DFT results

wurtzite GaN [P63mc], Fe on Ga's site next to a vacancy of Ga, charge -2, spin 3, about C1 symmetry, nucleus: Ga with 4 N at 1.93 to 1.95 Å, 3.21 Å from the atom with the most spin by HSE06 (remark: the isotropic part lacks core polarization) => ⁶⁹Ga principal hyperfine coupling constant (smallest in magnitude) 4.72 MHz, intermediate-magnitude principal value of the ⁶⁹Ga hyperfine tensor 5.39 MHz, largest-magnitude principal value of the ⁶⁹Ga hyperfine tensor 6.97 MHz
NH3-assisted Si(NHSiH3)2F-NHSiH3 + H2O reaction (aqueous Si–N cleavage, silicon nitride cluster model), 3 extra explicit H2O, [etchant] = 1 M, associative pathway by ωB97M-V/SMD//B3LYP-D4 (remark: this method missed its lab check; the change with temperature is unreliable; a lower path may exist; ωB97M-V's Si-N barriers are far below those from measured etch rates) => Gibbs free energy barrier at 80 °C (largest rise from the reactants or any preceding minimum) 59.1 kJ mol⁻¹, lg(k/s⁻¹) per bond from Eyring theory at 80 °C and c(etchant) = 1 mol/L 4.1
CH on Mo(110), lateral cell area: 1.12 nm² by r2SCAN+rVV10//rev-vdW-DF2 => average formation energy per adsorbate with respect to CH4 and H2 gases, 14.3 adsorbates/nm² 1.23 eV
the gas-phase reaction HfCpCl3 + Si(NH2)(OSiH3)3 → Hf(NHSi(OSiH3)3)Cl3 + CpH, second reactant: a molecular model of an amino group on oxide; surface modeled: silicon oxynitride by ωB97X-D3(BJ) => d(Hf-C) for the reacting bond of reactant 1 2.47 Å, first-reactant Mayer bond order for the Hf–C bond that undergoes reaction 1.82, Hf partial charge in the first reactant (Hirshfeld scheme) 0.56 e, length of the reacting H–N bond in the second reactant 1.01 Å, Mayer bond order of the second reactant's reacting hydrogen–nitrogen bond 0.93
O2 on the (211) surface of rhodium by detailed balance with unit sticking on r2SCAN+rVV10//rev-vdW-DF2 (remark: the same calculation in rev-vdW-DF2 missed its lab check on binding energies; some starts fell apart, so it may be short-lived; the slab's lower magnetic state isn't used) => base-10 logarithm of the desorption rate constant in s⁻¹ at 200 °C -5.9, base-10 logarithm of the desorption rate constant in s⁻¹ at 300 °C -2.0, base-10 logarithm of the desorption rate constant in s⁻¹ at 400 °C 0.7
low quartz (O2Si), Cd incorporated on the Si sublattice (CdSi), charge -2, atom: O with 1 Si at 1.56 Å and 1 Cd at 2.12 Å, 2.1 Å from the defect by r2SCAN => O Bader charge q (ground state) -1.50 e, defect-induced change in the Bader charge on oxygen 0.12 e
amorphous In-Zn-O with In:Zn = 1:3, O atom (bonded to 2 In and 2 Zn; 2.80 Å from the defect) at an O vacancy holding one H (charge -1; as H on metal; the missing O was bonded to 1 In and 3 Zn; nearest metals Zn at 1.5 Å, Zn at 2.0 Å, Zn at 2.1 Å, In at 2.1 Å and In at 3.5 Å) by r2SCAN (remark: such values missed their lab check; a learned potential made the glass; it may ionize in a larger cell; metals trap two of the electrons, and in HSE06 such forms are almost never as stable as charge +1) => ¹⁷O NMR quadrupolar coupling parameter C_Q 4.08 MHz, quadrupolar asymmetry parameter ηQ 0.48
clean (110) surface of tungsten, MoOCl4 adsorbed on a full inhibitor layer of butanal (bound by butanal → C4H7O* + ½ H2; 4.0 per nm²), less one molecule per cell,, slab cell with a surface area of 1.48 nm² by transition-state theory on optB88-vdW//r2SCAN+rVV10 (remark: not checked against measurements; with estimated vibrations) => Arrhenius activation energy Ea,des for desorption of the intact molecule, T = 400 °C 3.42 eV, log10 of the molecular desorption rate constant in s⁻¹ at 250 °C -15.1, log10 of the molecular desorption rate constant in s⁻¹ at 400 °C -7.7, log10 of the molecular desorption rate constant in s⁻¹ at 550 °C -3.0
amorphous form of InGaZnO4, Zn atom (bonded to 5 O; 2.40 Å from the defect) at interstitial H (charge -1; as a hydroxyl; nearest metals Zn at 2.4 Å, Zn at 2.5 Å, Ga at 2.5 Å, Ga at 2.5 Å and In at 2.8 Å) by LAK on r2SCAN geometries (remark: such values missed their lab check; a learned potential made the glass; metals trap two of the electrons, and in HSE06 such forms are almost never as stable as charge +1) => C_Q(⁶⁷Zn) 15.9 MHz
oxygen vacancy (V_O) close to the interface between amorphous HfO2 and amorphous Al2O3, 0.5 Å from interface 2 in a-HfO2, coordinated by 1 Al and 3 Hf by r2SCAN (remark: one site in one model; a metastable level in HSE06; not converged with the cell's size; the same calculation in HSE06 missed its lab check) => (-1/-2) charge transition level above the VBM of amorphous HfO2 3.14 eV
wurtzite Al0.67Sc0.33N co-doped with Zn (2.08% of cation sites) and Ti (2.08% of cation sites), stress-free, Al30Sc16TiZnN48 SQS supercell, one configuration by r2SCAN (remark: the same calculation in r2SCAN+rVV10 missed its lab check) => electronic dielectric constant in the basal plane 5.07, ε∞,∥ 5.35
free-standing (111) slab of monoclinic (P21/c) ZrO2 with 8 cation layers, with 4 adsorbed H2O per face in a 49 Å² surface unit cell by PBEsol on r2SCAN+rVV10 geometries (remark: not checked against measurements) => ΔE vs. bulk m-phase (P21/c) and free H2O at 0 K -44.4 meV per cation
layered hexagonal Al0.67Sc0.33N doped with 16.7 cat% B, held flat, epitaxially strained to the (0001) plane of the wurtzite phase at -2% biaxial strain, single Al24Sc16B8N48 SQS by LDA (remark: not checked against measurements) => energy relative to the wurtzite film 226.3 meV per formula unit
beta-N4Si3 [P63/m], antisite N on the Si sublattice (NSi), charge 0, spin 1/2, about C1 symmetry, nucleus: Si with 4 N at 1.71 to 1.77 Å, 2.63 Å from the atom with the most spin by DD-PBE0 on HSE06 geometries (remark: the isotropic part lacks core polarization) => Si-29 contact hyperfine constant -30.6 MHz, anisotropic ²⁹Si hyperfine constant b (A∥ = a + 2b) -2.48 MHz
AlNi [Pm-3m], step running parallel to [011] on Al-terminated (100) terraces, from the stepped (5 -1 1) surface with 10.1 Å wide terraces, unreconstructed steps one layer high, edge termination most favoured by PBEsol at the middle of the chemical potential range, with 7-coordinate Al as its most undercoordinated atom, 1 Al missing per step period compared with the crystal and its terraces by RPBE on rescaled PBEsol geometries (remark: the same calculation in r2SCAN+rVV10 missed its lab check) => ledge energy per edge period with μ at the mean of its pure-element bounds 143 meV, step energy per unit length at chemical potentials midway between the pure-element limits 34.6 meV/Å, E_step per period (Ni-rich, μ_Ni = μ of pure Ni) -502 meV, E_step per period (Al-rich, μ_Al = μ of pure Al) 787 meV
bixbyite In2O3, Mo incorporated on the In sublattice (MoIn), ground-state configuration in each charge state by r2SCAN (remark: not checked against measurements) => defect relaxation volume in charge state +2 at EF = E_VBM -1.9 Å^3, relaxation volume in charge state +2 with the Fermi level at the conduction band minimum 8.9 Å^3
gaseous Ta(NtBu)H3⁻, doublet, anion of: (tert-butylimido)trihydridotantalum by ωB97X-D3(BJ) => Ta partial atomic charge (Hirshfeld) 0.19 e, NtBu Hirshfeld charge -0.49 e, Hirshfeld charge of the least positive terminal H on the central Ta -0.24 e, maximum Hirshfeld charge among terminal H ligands on the Ta center -0.23 e, Hirshfeld spin density on Ta 0.91, Hirshfeld spin population (Nα − Nβ) of the tBuN moiety 0.00
Sc-doped wurtzite AlN with Sc on 8.33% of cation sites, (0001) thin film under +3% biaxial strain, one quasirandom Al44Sc4N48 supercell by LDA (remark: not checked against measurements) => unit-cell parameter a 3.219 Å, cell length c 4.821 Å
gaseous Sn(allyl)Me3, name: (allyl)trimethyltin by binary-encounter-Bethe (BEB) theory on Hartree-Fock orbitals with an ωB97M-V threshold (remark: not checked against measurements) => ⟨σ_ion v⟩ for Maxwellian electrons at kT_e = 2 eV 6.4e-16 m³/s, ⟨σ_ion v⟩ for Maxwellian electrons at kT_e = 3 eV 4.6e-15 m³/s, ⟨σ_ion v⟩ for Maxwellian electrons at kT_e = 5 eV 2.8e-14 m³/s, ⟨σ_ion v⟩ for Maxwellian electrons at kT_e = 10 eV 1.4e-13 m³/s
gas-phase dissociative ionization e⁻ + SiCl3(NMe2) → SiCl2(NMe2)⁺ + Cl + 2 e⁻ by PBE0-D3(BJ)//ωB97X-D3(BJ) (remark: not checked against measurements) => reaction threshold energy from thermochemistry at 0 K 11.34 eV
SiFCH3 dissociation into CH3 and SiF on the Ni-terminated (100) surface of δ-Ni2Si (lattice axes b < a < c) by r2SCAN+rVV10//rev-vdW-DF2 (remark: not checked against measurements) => ΔE of reaction with adsorbates at infinite separation 0.45 eV
beta-MoSi2 [P6222], interstitial B by DD-RSH-CAM (remark: an unsure finite-size correction; a lower state may be missing; a charge may not be stable; this method missed its lab check) => trap level Et − Ev (3+/2+) 0.20 eV, trap depth Ec − Et (3+/2+) 0.16 eV, trap level Et − Ev (2+/+) 0.27 eV, trap depth Ec − Et (2+/+) 0.09 eV
clean (0001) surface of ruthenium, reaction HfCl4 → HfCl3* + Cl* at a full inhibitor layer of butylphosphonic acid (bound by BuPO3H2 → PC4H10O3* + ½ H2; 5.7 per nm²), less one molecule per cell,, 1.57 nm² slab cell, gas phase at 10 Pa by transition-state theory on rev-vdW-DF2//r2SCAN+rVV10 (remark: not checked against measurements; from a constrained structure, not a true saddle; the inhibitors move aside, over an unknown barrier; the reference layer relaxed to a lower form; the top may be a constrained point on the way into the layer; with estimated vibrations) => Arrhenius activation energy of the surface reaction starting from the adsorbed state at 250 °C 1.90 eV, log10[k(250 °C)/s⁻¹] for the adsorbed precursor state reacting -5.3, log10 of the backward rate constant (s⁻¹) at 250 °C -12.8, log10 of the reactive sticking coefficient at 250 °C -19.8
S on the Al site at the Σ5 (310)[001] symmetric tilt grain boundary of L1_2 Al3Sc, 0.95 at/nm² of solute by RPBE (remark: not checked against measurements) => segregation energy from the same sort of site in bulk Al3Sc (negative if bound) at the most stable site -1.70 eV